Computed values

At the transition-state theory on RPBE with r2SCAN+rVV10's prefactor level, a single Au adatom on Mo(110) under 1.5% of biaxial tension (remark: not checked against measurements; only a scale, as the barrier is under 3 kT) shows a rate per path of hopping in the easiest direction (400 °C) of 4.5e+10 s⁻¹. According to transition-state theory on PBEsol with r2SCAN+rVV10's prefactor, a single Fe adatom on Ag(100) (remark: the same calculation in r2SCAN+rVV10 missed its lab check on barriers) has a rate per path of hopping in the easiest direction (25 °C) of 0.18 s⁻¹, a rate per path of hopping in the easiest direction (100 °C) of 88 s⁻¹, a rate per path of hopping in the easiest direction (250 °C) of 100000 s⁻¹ and a rate per path of hopping in the easiest direction (400 °C) of 5e+06 s⁻¹.